Computed values

InGaAl5P7 (indium gallium aluminum phosphide) [R3m], neutral vacant phosphorus site (site 5 of 7), supercell size: 42 atoms by LDA (remark: doubtful) → calculated widest gap near the Fermi level 0.202 eV
Ru-Co-Cu-Al compound Ru2CoCuAl4 [P4mm], (110) facet, d_slab = 6.3 Å by HSE06 → density of states within about 0.2 eV of the Fermi level 0.329 states/eV per atom, spin polarisation near the Fermi level 8.13 %, largest spin moment on one atom 1.522 μB
θ-NTa [P-6m2], vanadium atom occupying a tantalum lattice site, 1 out of 18 by HSE12s → density of states within about 0.4 eV of the Fermi level 0.028 states/eV per atom
Br4Cd2Cl4K3Rb [Amm2] by HSEsol (remark: doubtful: it includes the strain energy of another functional's geometry) → energy of mixing from Rb2CdCl2Br2 and K2CdCl2Br2 in the I4/mmm structure 0.635 meV/atom
Pt-Al compound Pt3Al [P4/mbm], rhodium atom occupying a platinum lattice site (site 3 of 3), 1 out of 24 by r2SCAN → substitution energy 0.2 eV
Ti-Mo compound Ti4Mo3 [C2/m], (100) facet, d_slab = 9.5 Å by HSEsol → density of states within about 0.2 eV of the Fermi level 0.841 states/eV per atom
Y-Pd-Ga compound Y3Pd4Ga4 [C2/m] by r2SCAN → density of states within about 0.4 eV of the Fermi level 0.517 states/eV per atom
Ti-Zr-Co-Rh compound Ti4Zr2CoRh5 [I4/mmm] by MACE-MPA-0 (machine-learned potential) → shear modulus (Hill average) 34.40 GPa, Young's modulus (Hill average) 96.33 GPa, highest zone-centre vibration of the computed cell 267.8 cm⁻¹, energy of mixing from Ti2ZrCo3 and Ti2ZrRh3 in the P4/mmm structure -9.011 meV/atom, Poisson's ratio (Hill average) 0.400, longitudinal speed of sound in a polycrystal 4.975 km/s